Calculated properties

When a freestanding 1.31-nm-diameter nanowire oriented along the [100] direction of Ag in No. 225 (32 atoms per period) is calculated with PBEsol + non-self-consistent spin-orbit coupling on rescaled r²SCAN geometries, the density of states at the Fermi level is 0.342 states/(eV atom). When the decomposition of surface-bound SiCl2OCH3 to surface-bound CH3O and SiCl2 on silicon-terminated NbSi2(10-12) is calculated with harmonic transition-state theory on RPBE//rev-vdW-DF2, the base-10 logarithm of the forward reaction rate constant in s⁻¹ at 200 °C is 9.1, the base-10 logarithm of the forward reaction rate constant in s⁻¹ at 300 °C is 9.8, the base-10 logarithm of the forward reaction rate constant in s⁻¹ at 400 °C is 10.3 and the log10(k_rev/s⁻¹) at 300 °C, per site at unit coverages is 10.7. When a missing oxygen atom near the interface of o-Hf0.5Zr0.5O2(100) on a-SiO2 (4.4 Å deep in the a-SiO2 layer measured from interface 1, bonded to 2 Si) is calculated with HISS (remark: one site in one model; not converged with the cell's size; the same calculation in HSE06 missed its lab check), the (+2/0) charge transition level above the VBM of orthorhombic Hf0.5Zr0.5O2 is 4.94 eV. We ran r²SCAN ΔSCF on interstitial oxygen complexed with interstitial oxygen in monoclinic ZrO2 in No. 14 (charge +2, atom: Zr with 8 O at 2.08 to 2.35 Å, 2.2 Å from the defect) (remark: such values missed their lab check, which had only other elements) and found that its ΔBE(Zr 3d) vs. defect-free bulk is 0.61 eV, its Zr 3d BE shift due to initial-state effects, relative to the perfect lattice is 0.65 eV and its final-state term of the Zr 3d CLS (referenced to the defect-free bulk) is -0.04 eV. We ran ωB97X-D3(BJ) on gaseous NbOCl⁻ (quartet, anion of: chlorooxoniobium) and found that its q_Hirshfeld(Nb) is -0.01 e, its q_Hirshfeld(O) is -0.55 e, its q_Hirshfeld(Cl) is -0.45 e, its unpaired spin population on niobium from Hirshfeld analysis is 2.95, its unpaired spin population on oxygen from Hirshfeld analysis is -0.01 and its unpaired spin population on chlorine from Hirshfeld analysis is 0.07. When MeOH adsorbed on bare NiSi(010), in the setting Pnma, whose b is the shortest axis (intact molecule, surface coverage 0.89 nm^-2) is calculated with RPBE (remark: the thin slab distorts; the surface is metastable, as it has a lower form), the closest bonding distance of adsorbate O to surface Si is 1.96 angstrom. We ran PBE0-D3(BJ) on gaseous HfCl2 and found that its dipole moment is 0.54 D, its ε_HOMO is -6.11 eV, its calculated HOMO–LUMO gap is 3.48 eV, its ZPE is 4.6 kJ mol⁻¹, its S°(298 K) is 305 J/(mol K) and its harmonic vibrational frequency of the most intense IR band is 380 cm⁻¹. When the reaction SiMe2(tBu)(NMe2) → C8H20NSi* + H* (by C-H scission; SiMe2(tBu)(NMe2) = (tert-butyl)(dimethylamino)dimethylsilane) on bare Ru(0001) surface (1.01 nm² supercell, gas pressure 10 Pa) is calculated with transition-state theory on optB88-vdW//r²SCAN+rVV10 (remark: r2SCAN+rVV10 missed its lab check on sticking probabilities; assumes that the H is carried off), the log10 of the net rate per site in s⁻¹ at 150 °C, ignoring competing reactions is 4.2, the log10 of the net rate per site in s⁻¹ at 250 °C, ignoring competing reactions is 3.1, the log10 of the net rate per site in s⁻¹ at 350 °C, ignoring competing reactions is 2.2 and the log10 of the net rate per site in s⁻¹ at 450 °C, ignoring competing reactions is 1.5. We ran r²SCAN-D4//ωB97X-D3(BJ) on the gas-phase electron-impact dissociative ionization PHF2 + e⁻ → F⁺ + PHF + 2e⁻ (remark: not checked against measurements) and found that its E_th (thermochemical, 0 K) is 22.61 eV. When gaseous SnMe2(OMe) (name: methoxodimethyltin) is calculated with ωB97X-D3(BJ), the zero point energy (ZPE) is 3.079 eV. We ran harmonic transition-state theory on RPBE//rev-vdW-DF2 on the reaction Al(Me-amd)(C2H5)* → Al(Me-amd)* + C2H5* on Al/Sc-terminated Al3Sc(111) (Me-amd: N,N'-dimethylacetamidinate) and found that its base-10 logarithm of the forward reaction rate constant in s⁻¹ at 200 °C is 2.5, its base-10 logarithm of the forward reaction rate constant in s⁻¹ at 300 °C is 4.3, its base-10 logarithm of the forward reaction rate constant in s⁻¹ at 400 °C is 5.6 and its log10(k_rev/s⁻¹) at 300 °C, per site at unit coverages is 8.6. We ran r²SCAN-D4/SMD//B3LYP-D4 on Si–N bond cleavage by aqueous H2F3⁻ in the silicon nitride cluster model Si(NH2)3-NHSiH3 (plus 3 explicit H2O, etchant conc. 1 M, proceeding associatively) (remark: this method missed its lab check) and found that its Gibbs free energy of the product complex relative to the separated reactants at 25 °C is -80.3 kJ mol⁻¹. When the NH2⁺ + GaH + 2e⁻ fragmentation channel of gas-phase GaH(NH2) under electron impact is calculated with CCSD(T)//ωB97X-D3(BJ) (remark: not checked against measurements), the E_th (thermochemical, 0 K) is 13.29 eV. We ran r2SCAN meta-GGA on an O atom (bonded to 2 In and 1 Ga; 3.25 Å from the defect) at an O vacancy (charge 0; the missing O was bonded to 3 In; nearest metals In at 1.8 Å, In at 2.2 Å, In at 2.3 Å, In at 2.8 Å and Ga at 3.8 Å) in amorphous In-Ga oxide (In:Ga = 3:1) (remark: not checked against measurements; a learned potential made the glass; with the core hole its sign may differ) and found that its initial-state O 1s core-level binding energy shift relative to the O average in the defect-free film is -0.15 eV and its O 1s binding energy shift without final-state effects, relative to the same atom in the absence of the defect is 0.20 eV. We ran harmonic transition-state theory on r²SCAN+rVV10//rev-vdW-DF2 on the ring-opening step cyclo[CCCHCHCH]* → CCHCHCHC* on the Si-terminated NiSi2(111) surface (remark: the same calculation in rev-vdW-DF2 missed its lab check on barriers; the surface itself rearranges) and found that its lg(k_rev/s⁻¹) at 300 °C is 0.7. We ran r²SCAN+rVV10 on P_Se defect in a free-standing 1T-ZrSe2 monolayer (remark: depends on the cell's size; not checked against measurements) and found that its formation energy when neutral (from black P and solid Se) is 2.20 eV.